compound; space group; system; theory; remark; result
PtCuGaMg; F-43m; -; r²SCAN; -; formation energy -0.50 eV per atom
Nb6AlSnC2; Fm-3m; -; PBEsol; without LO-TO splitting; highest zone-center phonon 664 cm⁻¹
calcium metavanadate; C2/m; +1.2% biaxial strain in the (001) plane; HSE06; -; volume 15.3 Å³ per atom
Cr2Se2ClI; Pmm2; -; optB88-vdW; -; largest spin moment on one atom 2.999 μB